Calculated properties

Q: What does DFT (PBEsol) give for Pb$_{5}$C$_{3}$Ge$_{2}$ (P3m1, trigonal)?
A: The D(E) averaged from about 0.2 eV below to about 0.2 eV above E$_{F}$ is 0.308 states/eV per atom.

Q: What does r2SCAN+SOC give for TiP (I41md)?
A: The D(E) averaged from about 0.2 eV below to about 0.2 eV above E$_{F}$ is 0.552 states/eV per atom, the largest local spin magnetic moment μ$_{spin}$ is 0.530 μB and the largest absolute orbital contribution to an atom's magnetic moment is 0.004 μB.

Task: estimate the r2SCAN+rVV10 result for Nb$_{7}$Co (Im-3m, cubic).
Answer: D(E) averaged from about 0.2 eV below to about 0.2 eV above E$_{F}$ 0.988 states/eV per atom, degree of spin polarisation around E$_{F}$ 5.18 % and largest local spin magnetic moment μ$_{spin}$ 1.472 μB

Task: estimate the TM result for Co$_{4}$PdCu (P-6, hexagonal) (-0.8% uniaxial strain along [11-20]).
Answer: D(E) averaged from about 0.2 eV below to about 0.2 eV above E$_{F}$ 0.837 states/eV per atom, degree of spin polarisation around E$_{F}$ -66.67 % and largest local spin magnetic moment μ$_{spin}$ 1.817 μB

Q: What does HSE06 hybrid DFT give for Ba$_{2}$Ca$_{2}$LiZn (Amm2, orthorhombic)?
A: The D(E) averaged from about 0.2 eV below to about 0.2 eV above E$_{F}$ is 0.646 states/eV per atom.

Q: What does r2SCAN meta-GGA give for GdMnRuGe$_{2}$ (I-4m2, tetragonal)?
A: The D(E) averaged from about 0.2 eV below to about 0.2 eV above E$_{F}$ is 0.280 states/eV per atom, the degree of spin polarisation around E$_{F}$ is -36.24 % and the largest local spin magnetic moment μ$_{spin}$ is 6.887 μB.

Q: What does optPBE-vdW give for cubic BaFeO$_{3}$ (Pm-3m, cubic) (+2.4% uniaxial strain along [111], other dimensions held)?
A: The D(E) averaged from about 0.2 eV below to about 0.2 eV above E$_{F}$ is 0.253 states/eV per atom, the degree of spin polarisation around E$_{F}$ is -18.22 %, the largest local spin magnetic moment μ$_{spin}$ is 2.887 μB, the E(ε) − E(0) is 5.975 meV/atom and the uniaxial tensile stress (negative in compression) is 6.436 GPa.

Task: estimate the WC result for ReNiZn4Cd2 (P4/mmm).
Answer: D(E) averaged from about 0.2 eV below to about 0.2 eV above E$_{F}$ 0.413 states/eV per atom

Q: What does HSE06 hybrid DFT give for Cu2ZnSi2 (C2/m) (+1% biaxial strain in the (001) plane)?
A: The D(E) averaged from about 0.2 eV below to about 0.2 eV above E$_{F}$ is 0.241 states/eV per atom and the half-trace of the in-plane stress tensor (compression negative) is 1.714 GPa.

Task: estimate the r2SCAN+rVV10 result for Ti$_{2}$Co$_{2}$Cu$_{2}$GaAl (P-4m2, tetragonal).
Answer: D(E) averaged from about 0.2 eV below to about 0.2 eV above E$_{F}$ 0.868 states/eV per atom

Task: estimate the SCAN result for Hf3Zr3PdSb2 (P-62m) (+1.5% biaxial strain in the (0001) plane).
Answer: D(E) averaged from about 0.2 eV below to about 0.2 eV above E$_{F}$ 0.553 states/eV per atom

Task: estimate the DFT (PBEsol) result for AgCu2 (Cmcm) (+1.5% shear strain between [100] and [010]).
Answer: D(E) averaged from about 0.2 eV below to about 0.2 eV above E$_{F}$ 0.307 states/eV per atom, E(ε) − E(0) 0.620 meV/atom and shear stress σ$_{s}$ 1.014 GPa